Calculations on Sr2Se3 (I41md) (under an applied pressure of 1 GPa) with r2SCAN yield a computed lowest direct band-gap energy E_dir of 0.654 eV.

With AM05, we obtain for Na4Mg2Zn2Sb3As (Fmm2) (remark: doubtful: the cell and its end members may not have kept one structure) an excess enthalpy over a mechanical mixture of P-4m2 Na2MgZnAs2 and P-4m2 Na2MgZnSb2 of -1.910 meV atom⁻¹.

With r2SCAN, we obtain for Ti2InAl3 (Cmmm) an electrical resistivity at 300 K of 14.9 micro-ohm cm.

With r2SCAN, we obtain for BaMg2Sb2 (I4/mmm) (remark: without LO-TO splitting) an ω_max(Γ) of 269 cm⁻¹.

With r2SCAN, we obtain for NaLa2AgTe4 (P2/m) a lowest q = 0 optical phonon frequency ν_opt (minus sign if imaginary) of -30.87 cm⁻¹.

With HSE12, we obtain for W2AlRh (Pmm2) a density of states within about 0.2 eV of the Fermi energy of 0.326 states/eV per atom and a ⟨v_F⟩ of 5.413 10⁵ m/s.

Calculations on FrAu3Se2 (C2/m) with PBEsol yield a cell length a of 10.82 angstrom, a b-axis lattice constant of 6.247 angstrom, a cell parameter along the c axis of 5.379 angstrom, a ρ_calc of 8.879 g/cm^3, a ⟨d_NN⟩ of 2.660 angstrom and a mean separation ⟨d⟩ between selenium and its 3 closest neighbors of 2.442 angstrom.

Calculations on Ca2Mg2Au4AlGa (C222) ((010)-plane biaxial strain: -3%) with r2SCAN yield a computed band gap E_g of 0.00 eV.

Calculations on La2Ru2GeSi (P4mm) (under an applied pressure of 8 GPa) with HSE06 yield a lowest q = 0 optical phonon frequency ν_opt (minus sign if imaginary) of 107.2 cm⁻¹.

With LDA, we obtain for KAuF6 (potassium hexafluoroaurate(V)) (R-3m) a formation energy of -1.71 eV/atom.

With PBEsol, we obtain for Sr2CaAl (P4/mmm) an elastic Debye temperature θ_D of 226.0 K.

Calculations on TiNbNi2Zn2 (P-3m1) (uniaxial strain ε = +2% along [1-100]) with r2SCAN yield a lowest q = 0 optical phonon frequency ν_opt (minus sign if imaginary) of 102.8 cm⁻¹.